## BaSrFe4O8 (space group No. 36)
r2SCAN+U shifted to the HSE06 gap results
refractive index at long wavelengths: 1.96
electronic permittivity: 3.84
refractive index at 589 nm: 2.02
birefringence at long wavelengths: 0.005
birefringence at 589 nm: 0.006
Abbe number: 22

## PrPoCl (space group No. 129)
r2SCAN+rVV10 shifted to the HSE06 gap results
refractive index at long wavelengths: 3.07
electronic permittivity: 9.40
refractive index at 589 nm: 3.63
birefringence at long wavelengths: 0.297
birefringence at 589 nm: 0.597
onset of direct absorption at 1 per μm: 1.04 eV

## CsTl2PBr6 (space group R3m)
r2SCAN+rVV10 shifted to the HSE06 gap results
refractive index at long wavelengths: 2.18
electronic permittivity: 4.75
refractive index at 589 nm: 2.36
birefringence at long wavelengths: 0.069
birefringence at 589 nm: 0.097
Abbe number: 7.2

## Sr3BN3 (space group No. 123)
r2SCAN shifted to the HSE06 gap results
refractive index at long wavelengths: 2.24
electronic permittivity: 5.00
refractive index at 589 nm: 2.50
birefringence at long wavelengths: 0.507
birefringence at 589 nm: 0.815
onset of direct absorption at 1 per μm: 1.88 eV

## BiZnInF6 (space group P312)
r2SCAN shifted to the HSE06 gap results
refractive index at long wavelengths: 1.71
electronic permittivity: 2.94
refractive index at 589 nm: 1.76
birefringence at long wavelengths: 0.026
birefringence at 589 nm: 0.024
Abbe number: 21

## Ba5Bi3F (space group No. 140)
r2SCAN+rVV10 shifted to the HSE06 gap results
refractive index at long wavelengths: 3.23
electronic permittivity: 10.5
refractive index at 589 nm: 3.67
birefringence at long wavelengths: 0.152
birefringence at 589 nm: 0.584
onset of direct absorption at 1 per μm: 1.06 eV

## IrSb3S6 (space group No. 11)
r2SCAN+rVV10 shifted to the HSE06 gap results
refractive index at long wavelengths: 3.44
electronic permittivity: 11.8
refractive index at 589 nm: 4.08
birefringence at long wavelengths: 0.437
birefringence at 589 nm: 0.617
onset of direct absorption at 1 per μm: 1.49 eV

## Cu2O(SeO4) (space group No. 15)
r2SCAN shifted to the HSE06 gap results
refractive index at long wavelengths: 2.09
electronic permittivity: 4.36
refractive index at 589 nm: 2.19
birefringence at long wavelengths: 0.060
birefringence at 589 nm: 0.079
Abbe number: 12

## SrTe2 (space group No. 15)
r2SCAN+rVV10 shifted to the HSE06 gap results
refractive index at long wavelengths: 4.22
electronic permittivity: 17.8
birefringence at long wavelengths: 3.609
birefringence at 589 nm: 1.313
onset of direct absorption at 1 per μm: 0.81 eV
computed onset above band gap: 0.12 eV

## C30H16CuN6O2 (space group No. 2)
r2SCAN+rVV10 shifted to the HSE06 gap results
refractive index at long wavelengths: 2.82
electronic permittivity: 7.93
refractive index at 589 nm: 1.89
birefringence at long wavelengths: 1.622
birefringence at 589 nm: 1.182
onset of direct absorption at 1 per μm: 0.55 eV

## TlPSe2S (space group No. 71)
r2SCAN+rVV10 shifted to the HSE06 gap results
refractive index at long wavelengths: 2.66
electronic permittivity: 7.09
refractive index at 589 nm: 2.96
birefringence at long wavelengths: 0.308
birefringence at 589 nm: 0.463
onset of direct absorption at 1 per μm: 1.92 eV

## BiICl2 (space group No. 12)
r2SCAN shifted to the HSE06 gap with spin–orbit coupling results
refractive index at long wavelengths: 2.35
electronic permittivity: 5.53
refractive index at 589 nm: 2.65
birefringence at long wavelengths: 0.345
birefringence at 589 nm: 0.579
onset of direct absorption at 1 per μm: 2.38 eV

## RaSr(O2)2 (space group No. 12)
r2SCAN shifted to the HSE06 gap results
refractive index at long wavelengths: 1.77
electronic permittivity: 3.13
refractive index at 589 nm: 1.79
birefringence at long wavelengths: 0.138
birefringence at 589 nm: 0.148
Abbe number: 46

## NaFe3(SO4)2(OH)6 (space group C2)
r2SCAN+U shifted to the HSE06 gap results
refractive index at long wavelengths: 1.76
electronic permittivity: 3.09
refractive index at 589 nm: 1.80
birefringence at long wavelengths: 0.062
birefringence at 589 nm: 0.079
Abbe number: 22
measured: NaFe3(SO4)2(OH)6 (natrojarosite, R-3m): refractive index = 1.75 (at 589 nm, along c)

## Fr3ZnH5 (space group I4/mcm)
r2SCAN shifted to the HSE06 gap results
refractive index at long wavelengths: 1.82
electronic permittivity: 3.31
refractive index at 589 nm: 1.88
birefringence at long wavelengths: 0.017
birefringence at 589 nm: 0.021
Abbe number: 19

## BaTeO3 (space group No. 62)
r2SCAN shifted to the HSE06 gap results
refractive index at long wavelengths: 1.91
electronic permittivity: 3.64
refractive index at 589 nm: 1.95
birefringence at long wavelengths: 0.083
birefringence at 589 nm: 0.093
Abbe number: 29

## K2PbHgI4 (space group No. 12)
r2SCAN shifted to the HSE06 gap with spin–orbit coupling results
refractive index at long wavelengths: 2.20
electronic permittivity: 4.85
refractive index at 589 nm: 2.40
birefringence at long wavelengths: 0.064
birefringence at 589 nm: 0.115
onset of direct absorption at 1 per μm: 2.48 eV

## Sr2AmTaO6 (space group No. 14)
r2SCAN shifted to the HSE06 gap results
refractive index at long wavelengths: 1.97
electronic permittivity: 3.90
refractive index at 589 nm: 2.02
birefringence at long wavelengths: 0.015
birefringence at 589 nm: 0.018
Abbe number: 23

## Ac(OH)S (space group No. 156)
r2SCAN shifted to the HSE06 gap results
refractive index at long wavelengths: 2.19
electronic permittivity: 4.80
refractive index at 589 nm: 2.28
birefringence at long wavelengths: 0.038
birefringence at 589 nm: 0.062
Abbe number: 18

## Ca3PbF2 (space group No. 63)
r2SCAN shifted to the HSE06 gap with spin–orbit coupling results
refractive index at long wavelengths: 3.35
electronic permittivity: 11.2
refractive index at 589 nm: 3.55
birefringence at long wavelengths: 0.639
birefringence at 589 nm: 1.474
onset of direct absorption at 1 per μm: 1.10 eV

## Cu2MnSnTeSe3 (space group No. 8)
r2SCAN+rVV10 shifted to the HSE06 gap results
refractive index at long wavelengths: 3.23
electronic permittivity: 10.4
refractive index at 589 nm: 3.08
birefringence at long wavelengths: 0.244
birefringence at 589 nm: 0.585
onset of direct absorption at 1 per μm: 0.86 eV

## C4H10Cl2N6O4Zn (space group No. 14)
r2SCAN+rVV10 shifted to the HSE06 gap results
refractive index at long wavelengths: 1.68
electronic permittivity: 2.81
refractive index at 589 nm: 1.70
birefringence at long wavelengths: 0.234
birefringence at 589 nm: 0.246
Abbe number: 45

## half-Heusler ZrNiSn
r2SCAN shifted to the HSE06 gap results
refractive index at long wavelengths: 4.39
electronic permittivity: 19.3
refractive index at 589 nm: 4.33
onset of direct absorption at 1 per μm: 1.24 eV
computed onset above band gap: 0.66 eV
onset of direct absorption at 10 per μm: 1.48 eV

## LaBi6O4(PO4)4 (space group No. 2)
r2SCAN shifted to the HSE06 gap results
refractive index at long wavelengths: 2.17
electronic permittivity: 4.73
refractive index at 589 nm: 2.34
birefringence at long wavelengths: 0.291
birefringence at 589 nm: 0.538
onset of direct absorption at 1 per μm: 1.65 eV